Computed values

We ran revPBE on neutral hydrogen at an interstitial site in Ba2BiTaO6 (space group Pm, #6) (30 atoms/cell) (remark: doubtful: the moment doesn't fit the electron count, so bands are partly filled on this k-mesh) and found that its cell spin magnetic moment is 0.667 μ_B and its largest local magnetic moment (spin contribution) is 0.154 μ_B.
When a neutral cadmium vacancy (site 3 of 6) in Cd6SSe4Te (space group P3m1, #156) (36 atoms/cell) is calculated with revPBE+D3(BJ) (remark: doubtful), the cell spin magnetic moment is 0.214 μ_B and the largest local magnetic moment (spin contribution) is 0.039 μ_B.
When a copper substitutional on zinc (site 1 of 3) in CdZn5O6 (space group Pmm2, #25) (site fraction 1/10) is calculated with DFT (PBE), the cell spin magnetic moment is 1.063 μ_B and the largest local magnetic moment (spin contribution) is 0.582 μ_B.
When Sb substituting for Si in Ge3Si3N8 (space group P-6) (1 in 6) is calculated with DFT (PBE) (remark: doubtful), the cell spin magnetic moment is 0.500 μ_B and the largest local magnetic moment (spin contribution) is 0.105 μ_B.
We ran DFT (r2SCAN) on a neutral strontium vacancy in tetragonal strontium molybdate (24 atoms/cell) and found that its cell spin magnetic moment is 2 μ_B and its largest local magnetic moment (spin contribution) is 0.512 μ_B.
When an antimony substitutional on tin (4-fold site) in ordered Ge0.5Sn2.5N4 (space group F-43m, #216) (x_Sb = 20%) is calculated with HSE03 (remark: doubtful), the cell spin magnetic moment is 0.036 μ_B and the largest local magnetic moment (spin contribution) is 0.010 μ_B.
We ran PW91 on a nitrogen substitutional on oxygen (4-fold site) in double perovskite strontium nickel molybdate (space group I4/m, #87) (x_N = 16.7%) and found that its cell spin magnetic moment is 1 μ_B and its largest local magnetic moment (spin contribution) is 0.802 μ_B.
We ran DFT (r2SCAN) on a carbon substitutional on nitrogen (site 8 of 8) in ordered Ge0.5Si2.5N4 (space group Pm, #6) (site fraction 1/16) and found that its cell spin magnetic moment is 1 μ_B and its largest local magnetic moment (spin contribution) is 0.411 μ_B.
When a vanadium substitutional on tungsten in ordered W0.5Mo0.5O3 (space group P4mm, #99) (site fraction 1/4) is calculated with DFT (PBE) (remark: doubtful), the cell spin magnetic moment is 0.106 μ_B and the largest local magnetic moment (spin contribution) is 0.009 μ_B.
When Co substituting for Fe (site 3 of 3) in InFe3O6 (space group R3) (1 in 12) is calculated with DFT (PBEsol), the cell spin magnetic moment is 15 μ_B and the largest local magnetic moment (spin contribution) is 3.728 μ_B.
We ran mBJ on a nitrogen substitutional on oxygen (site 2 of 3) in chromium trioxide (CrO3) (space group Ama2, #40) (x_N = 16.7%) and found that its cell spin magnetic moment is 1 μ_B and its largest local magnetic moment (spin contribution) is 0.626 μ_B.
We ran DFT (PBEsol) on an oxygen substitutional on nitrogen (site 2 of 6) in ordered Sc0.5Al0.5N (space group P3m1, #156) (site fraction 1/18) and found that its cell spin magnetic moment is 0.984 μ_B and its largest local magnetic moment (spin contribution) is 0.078 μ_B.
We ran DFT (PBE) on a neutral scandium vacancy in ScCo2 (space group Fd-3m, #227) (24 atoms/cell) (remark: doubtful) and found that its cell spin magnetic moment is 17.16 μ_B.
We ran DFT (LDA) on a bromine substitutional on sulfur (site 2 of 4) in ordered W0.75Mo0.25S2 (space group Pmm2, #25) (site fraction 1/16) (remark: doubtful) and found that its cell spin magnetic moment is 0.001 μ_B and its largest local magnetic moment (spin contribution) is 0.000 μ_B.
When a neutral aluminum vacancy in In2GaAlN4 (space group Pm, #6) (32 atoms/cell) is calculated with DFT (PBE), the cell spin magnetic moment is 3 μ_B and the largest local magnetic moment (spin contribution) is 0.478 μ_B.
When a tin substitutional on gallium (site 2 of 3) in ordered Ga0.375Al0.625As (space group P3m1, #156) (site fraction 1/9) is calculated with DFT (PBEsol) (remark: doubtful), the cell spin magnetic moment is 0.369 μ_B and the largest local magnetic moment (spin contribution) is 0.058 μ_B.